Calculated properties

With r2SCAN+rVV10, we obtain for Na3Y3PaSe8 (R-3m) an electrons per atom (filled shells, Y 4d) of 1.7, an electrons per atom (filled shells, Pa 6d) of 2.4, an electrons per atom (filled shells, Pa 5f) of 1.8, a band centre from the valence band top (filled shells, Pa 5f) of -1.05 eV, an electrons per atom (filled shells, Se 4p) of 4.8 and a band centre from the valence band top (filled shells, Se 4p) of -3.19 eV.

Calculations on FeNi3 (Cmmm) with r²SCAN yield a mean Bader charge (Fe) of 0.40 e and a mean Bader charge (Ni) of -0.13 e.

Calculations on Y<sub>2</sub>Co<sub>2</sub>Zn<sub>15</sub> intermetallic (No. 166) with r²SCAN yield an energy of formation of -0.22 eV/atom.

Calculations on K<sub>2</sub>Lu(CO<sub>3</sub>)(PO<sub>4</sub>) (No. 11) with r²SCAN yield a distance to the next valence band of 0.00 eV.